First-principles data

Q: What does MEAM (force field) give for alpha-Co (initial space group P-3m1)?
A: The energy relative to hcp is 0.00 meV per atom.

Q: What does PBE+D3(BJ) give for 4H-Ag (initial space group P63/mmc) (remark: doubtful: it includes the strain energy of another functional's geometry)?
A: The energy relative to hcp is -3.57 meV per atom.

Q: What does GGA-PBEsol give for Ru (Fm-3m) (remark: doubtful)?
A: The energy relative to hcp is 126.6 meV per atom.

Task: estimate the rSCAN result for La (Im-3m) (remark: doubtful: it includes the strain energy of another functional's geometry).
Answer: energy relative to hcp 86.68 meV per atom

Task: estimate the GFN1-xTB (tight binding) result for omega-phase Ti.
Answer: energy relative to hcp 153.8 meV per atom